SnGeO4 [Cmmm]; the RPA on formation and cohesion (on r2SCAN's orbitals); RPA cohesive energy: 4.69 eV atom⁻¹
Al₃Se [R3̄m]; r²SCAN; V/N: 19.2 A^3/atom
PbIn₂Y [P4/mmm]; r²SCAN; ρ_calc: 8.39 g/cc; E_hull (compound itself excluded from the hull): 16 meV per atom; E_coh per atom: 3.40 eV atom⁻¹; Fermi-level density of states: 0.43 per eV per atom
In₃Au₃Nd [Pmmn]; r²SCAN; G-modulus: 25 GPa; Young's modulus (Y): 67.3 GPa
Co₂Sc₆Ge (101) surface [Immm], spin polarization neglected; r²SCAN; surface energy σ: 1.42 J/m²
Ca3Si8P14 [P21/c], (100) surface; r²SCAN; surface energy σ: 0.65 J/m²
NaYZn2F8 [I422]; HSE; calculated band gap E_g: 7.11 eV
In₃Mg₅ [Fmmm]; r²SCAN; V/N: 22.4 A^3/atom
Ta₅N₆ [P6₃/mcm]; the RPA on the rivals' mixture (on r2SCAN's orbitals); energy above the mixture of competing phases (RPA): -7 meV per atom
pyrochlore Mn₂Lu₂O₇; r²SCAN; V/N: 10.7 A^3/atom
TiGeO4 [I41md], compare: mixture; DFT-LDA; calculated E_g (LDA): 1.32 eV
Cs3Bi [Fm-3m]; HSE; calculated direct band gap: 1.19 eV; calculated energy gap including spin-orbit interaction: 0.38 eV [expt.: band gap 0.55 eV (β)]